First-principles data

1. MnAlO3 in P-1: r2SCAN+U highest phonon frequency 795 cm-1, highest longitudinal phonon frequency at gamma 786 cm-1, mean phonon frequency 433 cm-1, Debye temperature of the mean phonon frequency 831 K, widest phonon gap 0 cm-1, zero point energy 80.6 meV/atom
2. Mg2CdO3 in P-3m1: DFT-r2SCAN highest phonon frequency 647 cm-1, highest longitudinal phonon frequency at gamma 647 cm-1, mean phonon frequency 331 cm-1, Debye temperature of the mean phonon frequency 635 K, widest phonon gap 0 cm-1, zero point energy 61.6 meV/atom
3. BaAgPdF6 in P1: DFT-r2SCAN highest phonon frequency 560 cm-1, highest longitudinal phonon frequency at gamma 559 cm-1, mean phonon frequency 215 cm-1, Debye temperature of the mean phonon frequency 413 K, widest phonon gap 89 cm-1, zero point energy 40.0 meV/atom
4. Nb7Ru6B8 in P6/m: DFT-r2SCAN highest phonon frequency 687 cm-1, mean phonon frequency 335 cm-1, Debye temperature of the mean phonon frequency 643 K, widest phonon gap 166 cm-1, zero point energy 62.3 meV/atom, isochoric specific heat at 298 K 0.307 J/(g K)
5. FeZr6Cl14 in Cmce: r2SCAN+rVV10 highest phonon frequency 386 cm-1, highest longitudinal phonon frequency at gamma 386 cm-1, mean phonon frequency 190 cm-1, Debye temperature of the mean phonon frequency 364 K, widest phonon gap 29 cm-1, zero point energy 35.3 meV/atom
6. RbLi(NH2)2 in Pnma: r2SCAN+rVV10 highest phonon frequency 3450 cm-1, mean phonon frequency 944 cm-1, Debye temperature of the mean phonon frequency 1811 K, widest phonon gap 1726 cm-1, zero point energy 175.6 meV/atom, isochoric specific heat at 298 K 0.952 J/(g K)
7. C3F4 in Pbcn: r2SCAN+rVV10 highest phonon frequency 1998 cm-1, highest longitudinal phonon frequency at gamma 1998 cm-1, mean phonon frequency 580 cm-1, Debye temperature of the mean phonon frequency 1112 K, widest phonon gap 598 cm-1, zero point energy 107.8 meV/atom
8. La2Co2AlC in Immm: DFT-r2SCAN highest phonon frequency 839 cm-1, mean phonon frequency 222 cm-1, Debye temperature of the mean phonon frequency 426 K, widest phonon gap 338 cm-1, zero point energy 41.3 meV/atom, isochoric specific heat at 298 K 0.304 J/(g K)